Simulation summary

Q: What does ensemble Monte Carlo (on r2SCAN's valleys corrected by HSE06) give for Li5MgZnAs3 in Cm?
A: The v_drift (electrons, F = 100 kV/cm) is 0.93 10⁷ cm/s.